Calculated properties

AlB2-type ZrB$_2$, +1% biaxial strain in the (10-10) plane, other dimensions held / HSE06 / lowest Γ-point phonon frequency excluding acoustic modes (imaginary reported as negative): 452.1 cm⁻¹
tetragonal PdFeOTe (space group P4/nmm) / PBEsol / lowest Γ-point phonon frequency excluding acoustic modes (imaginary reported as negative): 35.10 cm⁻¹
orthorhombic MgB$_2$C$_2$ (space group Pnnm) / PBEsol / lowest Γ-point phonon frequency excluding acoustic modes (imaginary reported as negative): 145.3 cm⁻¹ / ⟨ε$_∞$⟩: 8.776 / n$_{avg}$ (long-wavelength limit, mean over directions): 2.962
rhombohedral YCuSe$_2$ (space group R$\bar{3}$m) / LDA / lowest Γ-point phonon frequency excluding acoustic modes (imaginary reported as negative): 57.46 cm⁻¹
tetragonal In$_4$P$_2$AsSb (space group P$\bar{4}$m2) / PET-OMat-S (machine-learned potential) / lowest Γ-point phonon frequency excluding acoustic modes (imaginary reported as negative): 40.88 cm⁻¹ / Tr(κ$_L$)/3 at 300 K: 10.90 W/m-K / 300 K lattice thermal conductivity (LTC) transverse to the c axis: 12.08 W/m-K / lattice contribution to the c-axis thermal conductivity at 300 K: 8.527 W/m-K / average lattice thermal conductivity of the isotopically pure crystal at 300 K: 10.93 W/m-K
tetragonal WGe$_2$ (space group I4/mmm), -1% uniaxial strain along [110] / optB88-vdW / lowest Γ-point phonon frequency excluding acoustic modes (imaginary reported as negative): 152.2 cm⁻¹
orthorhombic GeS, +1.6% uniaxial strain along [001] / LDA (remark: doubtful: it relaxed to a cell whose proportions differ from the given one's by over 8%) / lowest Γ-point phonon frequency excluding acoustic modes (imaginary reported as negative): 55.04 cm⁻¹
tetragonal La$_4$Pd$_2$Zn$_2$BC (space group I4/mmm), +1.2% uniaxial strain along [100] / PET-MAD-S 1.6 (machine-learned potential) / lowest Γ-point phonon frequency excluding acoustic modes (imaginary reported as negative): 26.59 cm⁻¹